Formula	Symmetry	System	Method	Remark	net spin moment [μB per atom]
tetragonal Cs₂IrCl₄Br₂	#139	-	r²SCAN+SOC	doubtful	0.04
tetragonal Co-Ga-Al compound Co₅Ga₄Al(101) surface	#123	thickness t = 8.3 Å	r2SCAN meta-GGA	doubtful: the cell isn't fully relaxed	0.34
orthorhombic Co-Pt-Cu compound Co₂Pt₂Cu(110) surface	#44	thickness t = 4.3 Å	DFT (PBEsol)	-	0.89
tetragonal Fe-Pd-Au compound Fe₂Pd₃Au	#123	-	HSE06 hybrid DFT	-	1.27